Calculated properties

At the r²SCAN+rVV10 level, PH3 adsorbed on methylated a-SiO2 (SiOCH model) with 2.8 Si-CH3 and 1.4 OH per nm² (1.45 nm² surface unit cell) (remark: not checked against measurements; one patch of a glass that a learned potential made; the slab may have a lower form) shows a molecular adsorption energy, E(surface + molecule) − E(surface) − E(molecule) of -0.41 eV.

At the r²SCAN on HSE06 geometries level, N on C's site next to a vacancy of Si in 3C-SiC (F-43m) (3C polytype, charge 0, spin 3/2, about C3v symmetry, nucleus: C with 4 Si at 1.88 to 1.90 Å, 2.91 Å from the atom with the most spin, mean of 3 alike) (remark: a state with opposed spins is lower; not HSE06's ground state) shows a N↑ − N↓ in the atom's Voronoi cell of 0.046 electrons.

According to r²SCAN-D4/SMD//B3LYP-D4, H3O⁺-promoted hydrolysis of the Ge–O bond of the SiGe oxide model cluster Ge(OH)2F-OSiH3 in water (3 additional explicit H₂O, etchant at 1 mol L⁻¹, associative reaction path) (remark: this method missed its lab check; the change with temperature is unreliable; probably too high, as the hydronium must stay beside the bond) has a base-10 logarithm of the per-bond Eyring rate in s⁻¹ at 80 °C and an etchant concentration of 1 mol L⁻¹ of 4.0 and a base-10 logarithm of the per-bond Eyring rate in s⁻¹ at 160 °C and an etchant concentration of 1 mol L⁻¹ of 3.7.

According to LAK + Boltzmann transport, P-3m1 Pt2Al3(01-12) with 15.9 O atoms per nm², deposited at random and annealed (averaged over 2 configurations, surface cell area 151 Å²) (remark: the same calculation in r2SCAN missed its lab check on pure metals) has a diffuse scattering fraction 1 - p (0 for specular scattering) of 0.890, a resistivity increase due to surface scattering times film thickness, per surface, for thick films, averaged over the direction of current flow of 25.95 μΩ cm nm, an excess resistivity × film thickness per surface, thick-film limit, for current flow along [2-1-10] of 20.23 μΩ cm nm and an excess resistivity × film thickness per surface, thick-film limit, for current flow along [01-1-1] of 31.67 μΩ cm nm.

According to r²SCAN ΔSCF on r²SCAN+rVV10 geometries, a C atom (bonded to 2 H, N and C) of intact adsorbed BuNH2 on (110) surface of molybdenum with a 2×1 superstructure of oxygen in threefold hollows at half-monolayer coverage (θ = 0.89 nm⁻²) (remark: its lab check passed, but had no case like this) has a C 1s binding energy (referenced to the Fermi level, calibrated to one measured line) of 285.89 eV.

According to scalar-relativistic CCSD(T), a pair of neutral As atoms in vacuum (lowest electronic state found, head-on collision, vs. center-of-mass energy) (remark: not checked against measurements) has an internuclear separation at closest approach for E = 1 eV of 1.673 Å, an internuclear separation at closest approach for E = 3 eV of 1.616 Å, an internuclear separation at closest approach for E = 10 eV of 1.483 Å, an internuclear separation at closest approach for E = 30 eV of 1.291 Å, an internuclear separation at closest approach for E = 100 eV of 1.031 Å and an internuclear separation at closest approach for E = 300 eV of 0.809 Å.

At the rev-vdW-DF2//r²SCAN+rVV10 level, the reaction Zn(acac)* + F* → Zn vacancy + ZnF(acac)(g) at a top Zn atom (originally bonded to 5 F) on ZnF2 (110) (surface unit cell of 1.65 nm²) (remark: not checked against measurements) shows an energy cost of releasing the etch product from the surface into the gas phase of 2.96 eV.

At the HSE06 on r²SCAN geometries level, an O atom (bonded to 1 In and 2 Ga; 2.83 Å from the defect) at an O vacancy (charge +2; the missing O was bonded to 1 In and 2 Ga; nearest metals Ga at 2.4 Å, In at 2.5 Å, Ga at 2.9 Å, Ga at 2.9 Å and Ga at 3.3 Å) in In-Ga-Zn oxide (amorphous, 1:4:1 metal atomic ratio) (remark: such values missed their lab check; a learned potential made the glass) shows a ¹⁷O quadrupole coupling C_Q (eQV_zz/h) of 4.72 MHz.

According to rev-vdW-DF2 on r²SCAN+rVV10 geometries, one NH3 molecule in phosphosilicate glass (P/Si molar ratio 0.125, simulated as Si32P4O74) (energetically preferred site in one glass model, centered 2.22 Å from the nearest atom of the unperturbed network, closest approach H–O at 1.91 Å) (remark: not checked against measurements; the glass is a bond-switching model) has an energy of solution from the gas phase (negative if energetically favourable) of -0.72 eV.

According to HSE06, an O self-interstitial in zinc oxide (ZnO) (charge +1, spin 1/2, about C1 symmetry, nucleus: Zn with 4 O at 1.92 to 2.10 Å, 2.1 Å from the atom with the most spin) has a C_Q(⁶⁷Zn) of 42.5 MHz, a η_Q of 0.11, a N↑ − N↓ in the atom's Voronoi cell of 0.014 electrons, a N_s↑ − N_s↓ in the atom's PAW sphere of -0.002 electrons, an atomic p spin population ρ_p (PAW sphere) of 0.004 electrons and a d-orbital spin population in the atom's PAW sphere of 0.014 electrons.

According to LAK + Boltzmann transport with a constant mean free path, Li5 Tl2 (R-3m, #166) (relaxed using the r2SCAN functional) (remark: the same calculation in r2SCAN missed its lab check; a component's sign depends on the scattering that is assumed) has an ordinary R_H at 295 K (H ∥ a, low-field limit, negative if electron-like) of 1.09 ×10⁻¹⁰ m³/C, an initial slope dρ_H/dB of the ordinary Hall resistivity at 295 K for B ∥ c (negative if electron-like) of 1.06 ×10⁻¹⁰ m³/C and an ordinary ⟨R_H⟩ (295 K, B → 0, orientation average) of 1.08 ×10⁻¹⁰ m³/C.

At the PBEsol ΔSCF on r²SCAN geometries level, C incorporated on the O sublattice in alpha-alumina (R-3c, #167) (charge +2, atom: O with 1 C at 1.60 Å and 3 Al at 1.91 to 1.98 Å, 1.6 Å from the defect) (remark: such values missed their lab check) shows a binding-energy shift of the O 1s photoemission peak from its position in the defect-free material of 2.18 eV.

According to r²SCAN + T-matrix and Boltzmann transport, La on Ga's site in β-Ga2O3 (C2/m) (octahedral Ga site, neutral, 1e20 defects/cm³, axes b < c < a) (remark: this method missed its lab check) has a lattice contribution to the thermal conductivity parallel to a at 300 K of 9.92 W/m·K, a lattice thermal conductivity along the b axis at 300 K of 15.9 W/m·K and a lattice thermal conductivity perpendicular to the ab plane at 300 K of 12.2 W/m·K.

At the LAK on r²SCAN geometries level, 3C-SiC (space group F-43m) with 0.926% of the Si atoms replaced by B (4.5×10²⁰ cm⁻³) (periodic neutral impurities, r2SCAN lattice of the undoped host, spin-orbit coupling neglected) (remark: not checked against measurements) shows a folding-corrected band slope dE/dk at the Fermi surface relative to the undoped band's of 0.96, a spectral weight of the unfolded band at the Fermi surface of 86 %, a site-projected band weight on B (Fermi surface) of 1.3 % and a projected weight of the undoped band on the atom to be replaced, at the Fermi surface of 0.3 %.

At the transition-state theory on rev-vdW-DF2//r²SCAN+rVV10 level, HfCl4 adsorbed on a full inhibitor layer of methanesulfonic acid (bound by MeSO3H → CH3SO3* + ½ H2; 5.4 per nm²) on clean Cu(111) surface (1.48 nm² supercell, gas pressure 10 Pa) (remark: not checked against measurements; the reference layer relaxed to a lower form; with estimated vibrations) shows a lg θ_eq for molecular adsorption at 250 °C, with no reactions considered of -4.1.

According to LC-ωPBE-D3(BJ)/SMD//B3LYP-D4, the attack of H3PO4(aq) that breaks the Si–N bond of Si(NHSiH3)2(NH2)-NH2 (a cluster representing silicon nitride) (3 additional explicit H₂O, etchant at 1 mol L⁻¹, associative reaction path) (remark: this method missed its lab check) has a Gibbs energy change ΔG for forming the prereaction complex from the separated reactants at 25 °C of -8.0 kJ/mol, a free energy of TS1 (Si–O formation with H transfer) relative to the isolated reactants at 25 °C of 12.4 kJ/mol, a G_rel of the intermediate (adduct, 25 °C, separated reactants as reference) of -56.5 kJ/mol, a Gibbs energy at 25 °C of the second transition state, where the silicon–nitrogen bond breaks, referenced to infinitely separated reactants of -36.9 kJ/mol and a product-complex free energy at 25 °C, referenced to the free reactants of -117.2 kJ/mol.

According to detailed balance with unit sticking on RPBE//rev-vdW-DF2, CH2CHCHCH2 adsorbed on θ-CuAl2(001) with Al termination (remark: the same calculation in rev-vdW-DF2 missed its lab check on binding energies) has a lg(k_des/s⁻¹) at T = 200 °C of 9.3, a lg(k_des/s⁻¹) at T = 300 °C of 11.0 and a lg(k_des/s⁻¹) at T = 400 °C of 12.1.

According to r²SCAN-D4//ωB97X-D3(BJ), the gas-phase abstraction Rh(cod)Cp + CH3 → Rh(cyclo[CH2CH2CHCHCH2CHCHCH])Cp + CH4 (cod: 1,5-cyclooctadiene) (remark: the same calculation in ωB97M-V missed its lab check on transition metals' reaction enthalpies) has an enthalpy of reaction at 298 K of -68.0 kJ/mol.

According to LDA, polar orthorhombic (Pca21) Hf0.5Zr0.5O2 with Y on 6.25% of the cation sites, Gd on 6.25% of the cation sites and compensating vacancies on 3.12% of the O sites (stress-free, one quasi-random Hf14Zr14Y2Gd2O62 cell, single domain, axis 1 the long one and 3 along the polarization as counted from fluorite) (remark: not checked against measurements) has an elastic stiffness constant C11 of 349 GPa, an elastic stiffness constant C22 of 388 GPa, an elastic stiffness constant C33 of 390 GPa, an elastic stiffness constant C23 of 141 GPa, an elastic stiffness constant C13 of 132 GPa and an elastic stiffness constant C12 of 160 GPa.

At the rev-vdW-DF2 level, the TaN(10-11) surface reaction Ta(CH3)(NH3)Cl2* → Ta(CH3)(NH2)Cl2* + H* (ε phase, N-terminated slab) (remark: this method missed its lab check) shows an activation energy from the adsorbed reactant of 0.79 eV.

According to B2GP-PLYP-D3(BJ)//ωB97X-D3(BJ), the gas-phase ion-pair formation e⁻ + InMe2Br → InMe2⁺ + Br⁻ + e⁻ (remark: not checked against measurements) has a thermochemical threshold at 0 K of 6.36 eV.

At the RPBE ΔSCF on r²SCAN+rVV10 geometries level, a C atom (bonded to 3 H and Al) of intact adsorbed AlMe2Cl on clean (010) face of orthorhombic NiSi (Pnma, shortest axis b) (θ = 0.89 nm⁻²) (remark: not checked against measurements; the thin slab distorts; the surface is metastable, as it has a lower form; at best metastable, as a reacted form is lower) shows a C 1s binding energy shift relative to C bonded to 3 H and Al in gas-phase AlMe2Cl, with the work function of the adsorbate-free surface added of -1.70 eV.

At the transition-state theory with Eckart tunneling on ωB97M-V//ωB97X-D3(BJ) level, the gas-phase reaction C6H5NH2 + Si(NH2)4 → NH3 + Si(NH2)3(NHC6H5) (second reactant: a molecular model of an amino group; surface modeled: silicon nitride) (remark: not checked against measurements) shows a log10 of the per-collision reaction probability at 100 °C in the high-pressure limit of -21.7, a log10 of the per-collision reaction probability at 200 °C in the high-pressure limit of -18.4, a log10 of the per-collision reaction probability at 300 °C in the high-pressure limit of -16.3 and a log10 of the per-collision reaction probability at 400 °C in the high-pressure limit of -14.8.

According to r²SCAN+rVV10, the removal of one surface atom as HfF4(g) on hydroxylated m-HfO2(001) (7.6 bridging OH nm⁻²) after exchange of 5.7 OH nm⁻² for F (surface unit cell of 1.05 nm²) (remark: not checked against measurements; an upper bound) has an E_removal (easiest site found, any ligands from the surface) of 6.40 eV.